At the PBEsol+SOC level, CrFe2Pd2 (space group #139) (pressurized to 1.5 GPa) (remark: doubtful) shows a maximum on-site orbital magnetic moment (absolute value) of 0.063 μ_B.
At the PBEsol+SOC level, Fe3O4 (space group #227) shows a maximum on-site orbital magnetic moment (absolute value) of 0.089 μ_B.
At the PBEsol+SOC level, TaVMn4Ga2 (space group I4/mmm) (remark: doubtful) shows a maximum on-site orbital magnetic moment (absolute value) of 0.046 μ_B.
At the r2SCAN+SOC level, VTe2 (space group #164) (+1.2% shear, axes [1-100] and [0001]) shows a maximum on-site orbital magnetic moment (absolute value) of 0.023 μ_B.